Calculated properties

| formula | space group | system | functional | result |
|---|---|---|---|---|
| TiTa4AlGe2 | I4/mcm | - | r2SCAN | volume per atom 16.5 A^3/atom |
| RhNi2Mn3 | P-3m1 | - | G0W0 from PBEsol | excited-electron lifetime at 2 eV from one-shot GW on top of PBEsol 3.6 fs; hot-electron inelastic scattering length at 2 eV by G0W0 starting from PBEsol 1.1 nm; hot-electron inelastic scattering length at 5 eV by G0W0 starting from PBEsol 0.9 nm; τh at 2 eV (G₀W₀, PBEsol starting point) 3.9 fs; hot-hole inelastic scattering length at 2 eV by G0W0 starting from PBEsol 0.7 nm; ratio of majority-spin to minority-spin electron inelastic mean free paths at 2 eV (G0W0 on PBEsol) 17.9 |
| IrTaB2 | P-6m2 | - | PBEsol | total magnetic moment per atom 0.00 μ_B/atom |
| NiCuBe2 | Fm-3m | - | r2SCAN+rVV10 | total magnetic moment per atom 0.00 μ_B/atom |
| Ag2PtLi2 | R-3m | - | rev-vdW-DF2 | density 9.24 g/cc; formation energy ΔEcp relative to the most competing phases 45 meV/atom; N(EF) 0.29 per eV per atom |
| Be3Si2O7 | R32 | temperature: 300 | r2SCAN | κL along c at room temperature (r2SCAN-BTE) 22.40 W/m·K |
| CsHf4Zr6As8Te4 | P2/m | - | r2SCAN | total magnetic moment per atom 0.00 μ_B/atom |
| ScLaTe6 | Pmmn | - | r2SCAN+rVV10 | density 6.51 g/cc; formation energy ΔEcp relative to the most competing phases 47 meV/atom; cohesion energy 3.96 eV per atom; N(EF) 0.27 per eV per atom |